Computed values

Within r2SCAN+rVV10, Zr2Ge in P4/nmm, No. 129 is found to have a formation energy of -0.76 eV per atom.
Within DFT-PBEsol, InGaNAs in Pm, No. 6 is found to have a formation energy of 0.04 eV per atom.
Within DFT-HSE06, ZrNb2N3 in P4/nmm, No. 129 is found to have a formation energy of -1.31 eV per atom.
Within DFT-HSE06, CrAuSe4 in P2/m, No. 10 is found to have a formation energy of -0.39 eV per atom.
Within vdW-DF-C09, Sr2Au in Pnnm, No. 58 is found to have a formation energy of -0.47 eV per atom.
Within DFT-r2SCAN, PbCdSe2 in Pmc21, No. 26 is found to have a formation energy of -0.62 eV per atom.
Within DFT-HSE06, Ag2HgSbTe4 in I-42m, No. 121 is found to have a formation energy of -0.11 eV per atom.
SbInO3 in Pna21 was studied in vdW-DF-cx (remark: doubtful: it includes the strain energy of another functional's geometry), where its formation energy equals -1.44 eV per atom.
HfNbTi2C4 in Cmmm, No. 65 was studied in DFT-PBEsol, where its formation energy equals -0.87 eV per atom.
NaInSnF6 in P312, No. 149 was studied in r2SCAN+SOC, where its formation energy equals -2.61 eV per atom.
MnCu2Ga in P4/mmm, No. 123 was studied in BLYP (remark: not the ground state; doubtful: it includes the strain energy of another functional's geometry), where its formation energy equals 0.05 eV per atom.
orthorhombic cadmium stannate was studied in DFT-HSE06, where its formation energy equals -1.35 eV per atom.